First-principles data

| crystal | case | method | remark | result |
|---|---|---|---|---|
| clean (100) surface of TiN | reaction CHO2* → H* + CO2 at a full inhibitor layer of HCOOH (bound by HCOOH → CHO2* + ½ H2; 5.6 per nm²), lateral cell area: 1.78 nm² | r2SCAN+rVV10 | this method missed its lab check on layers' densities and losses; a higher saddle may lie on the way | reaction barrier 2.19 eV |
| H-terminated Si(001)-(2×1) with nonrebonded SB steps | reaction GeH4(g) + H* → GeH3* + H2(g) (exchange with a surface group; the molecule's Ge atom gives one of its own H atoms to the leaving group, and takes the surface's) at a surface Si atom at a step's edge, 4.73 nm² slab cell | r2SCAN+rVV10 | not checked against measurements; the saddle covers only part of the step | activation energy from the adsorbed state 2.07 eV; TS energy vs. separated reactants 1.87 eV; E_a,rev (from adsorbed products) 2.04 eV; ΔE‡_overall, largest rise from any state to a subsequent one, desorption step included 2.07 eV |
| a-SiO2 with 4.1 OH/nm² | reaction O-H* + O-GaEt2* → (O)2GaEt* + C2H6 (later ligand exchange; following O-H* + GaEt3 → O-GaEt2* + C2H6; the grafted Ga is bonded to one O and one OH of the surface), 1.45 nm² slab cell | rev-vdW-DF2//r2SCAN+rVV10 | r2SCAN+rVV10 missed its lab check on barriers; one patch of a glass that a learned potential made | activation energy E_a 1.02 eV; E_a,rev (from adsorbed products) 1.56 eV |
| bare WC(0001), ending in W | etch step HF(g) → F (on 1 W) + H (on 3 W) (HF breaking its H-F bond), lateral cell area of 0.88 nm² | RPBE//r2SCAN+rVV10 | not checked against measurements | activation energy from the adsorbed state 0.12 eV; E_TS relative to the separated reactants 0.07 eV; reverse barrier 1.52 eV |
| amorphous Al2O3 with 7.2 OH per nm² | reaction O-H* + Mo(NMe2)4 → O-Mo(NMe2)3* + HNMe2 (Mo(NMe2)4 = tetrakis(dimethylamido)molybdenum) at a full inhibitor layer of bis(dimethylamino)dimethylsilane (bound by SiMe2(NMe2)2 + H* → SiC4H12N* + C2H7N; 1.8 per nm²), less one molecule per cell,, 1.11 nm² cell | rev-vdW-DF2//r2SCAN+rVV10 | not checked against measurements; an unconfirmed saddle; its electronic state is in doubt; one patch of a glass that a learned potential made; the slab has a lower form | activation barrier from the adsorbed state 0.54 eV |
| H-covered Ru(0001) (1 ML, fcc sites) | reaction HfCp(NMe2)3 → Hf(NMe2)3* + C5H5* (HfCp(NMe2)3 = (cyclopentadienyl)tris(dimethylamido)hafnium), lateral cell area: 1.01 nm² | RPBE//r2SCAN+rVV10 | r2SCAN+rVV10 missed its lab check on barriers; a lower, reacted state exists; crowded by its periodic images | activation barrier from the adsorbed state 2.73 eV |
| amorphous Si3N4 with 4.3×10¹⁴ cm⁻² NH2 and 4.3×10¹⁴ cm⁻² NH | reaction MoOF4 → MoOF3* + F* (opening one of the surface's Si-N bonds), lateral cell area: 1.16 nm² | r2SCAN+rVV10 | this method missed its lab check on barriers; an electron probably moves on adsorption; its edge-sharing tetrahedra may be unusually reactive; one patch of a glass that a learned potential made; the slab has a lower form | activation barrier from the adsorbed state 0.76 eV |
| a-HfO2 (6.7 OH/nm²) | reaction O-H* + GeH4 → O-GeH3* + H2, lateral cell area: 1.19 nm² | optB88-vdW//r2SCAN+rVV10 | r2SCAN+rVV10 missed its lab check on barriers; one patch of a glass that a learned potential made | activation barrier from the adsorbed state 1.52 eV; apparent activation energy relative to the separated reactants 1.08 eV |
| amorphous SiBCN with 8 at.% H (Si28B24N54C8H10 model) | reaction Si-N + NH3 → Si-NH2 + H-N of one molecule with one Si-N bond, at the bond site of the lowest-energy saddle point identified | rev-vdW-DF2 on r2SCAN+rVV10 geometries | barely checked against measurements; the glass is a bond-switching model; this glass's gap and easiest reactions may be those of defects; probably about 0.2 eV too low, to judge by coupled cluster on molecules | ΔE‡ relative to the molecule's lowest minimum beside the bond 0.73 eV |
| amorphous Si2N2O (1.7 NH2/nm², 3.4 OH/nm², 3.4 NH/nm²) | reaction O-H* + MoCl5 → O-MoCl4* + HCl at a full inhibitor layer of (dimethylamino)trimethylsilane (bound by SiMe3(NMe2) + H* → SiC3H9* + C2H7N; 2.5 per nm²), less one molecule per cell,, lateral cell area: 1.18 nm² | HSE06-D3(BJ)//r2SCAN+rVV10 | not checked against measurements; an unconfirmed saddle; its edge-sharing tetrahedra may be unusually reactive; its electronic state is in doubt; one patch of a glass that a learned potential made; the slab has a lower form | activation barrier from the adsorbed state 0.40 eV |
| Cu (111), bare | reaction Zr(NMe2)4 → Zr(NMe2)3* + NMe2* (Zr(NMe2)4 = tetrakis(dimethylamido)zirconium), lateral cell area: 0.88 nm² | rev-vdW-DF2//r2SCAN+rVV10 | r2SCAN+rVV10 missed its lab check on barriers; crowded by its periodic images | activation barrier from the adsorbed state 0.57 eV; apparent activation energy relative to the separated reactants -0.86 eV |
| otherwise H-terminated 4H-SiC(0001) | reaction SiCl3CH3(g) → SiCl2CH3* + Cl* (dissociative adsorption) at two neighbouring top atoms (bare Si and bare Si), 0.98 nm² slab cell | HSE06-D3(BJ)//r2SCAN+rVV10 | r2SCAN+rVV10 missed its lab check on barriers; a spin crossing wasn't calculated; a structure isn't fully relaxed | activation energy from the adsorbed state 0.03 eV; overall kinetic barrier (largest cumulative energy climb between any state and a later one) 0.03 eV |
| otherwise hydrogen-terminated Si(001) 2x1 surface | reaction GeH3* + H* → GeH2* + H2(g) (elimination from an adsorbed fragment; the group's H leaves with the other site's H) at neighbouring atoms of two dimers in one row (Ge-GeH3 and Ge-H), 2.36 nm² slab cell | RPBE//r2SCAN+rVV10 | not checked against measurements | activation energy E_a 2.01 eV; activation energy of the reverse reaction starting from an intermediate 1.30 eV |
| Mo(110), with half a layer of O in threefold hollows (2×1) | reaction H2O → OH* + H* (dissociative adsorption), 1.12 nm² cell | RPBE//r2SCAN+rVV10 | r2SCAN+rVV10 missed its lab check on barriers | activation energy from the adsorbed state 0.53 eV; TS energy vs. separated reactants 0.35 eV; reverse barrier 0.45 eV |
| unpassivated (010)-oriented NiSi (Pnma axes, with b the smallest lattice constant) | reaction aniline → NHPh* + H* (by N-H scission), lateral cell area: 1.13 nm² | RPBE//r2SCAN+rVV10 | r2SCAN+rVV10 missed its lab check on barriers; the slab has a lower form | activation barrier from the adsorbed state 0.99 eV; apparent activation energy relative to the separated reactants 0.66 eV |
| otherwise clean Ge(001) surface in its 2×1 reconstruction under −1.5% in-plane strain | reaction H* + H* → H2(g) (recombinative desorption) at neighbouring atoms of two dimers in one row (Ge-H and Ge-H), 2.48 nm² slab cell | rev-vdW-DF2//r2SCAN+rVV10 | r2SCAN+rVV10 missed its lab check on barriers | activation energy E_a 1.21 eV; E_a,rev (from adsorbed products) 0.67 eV |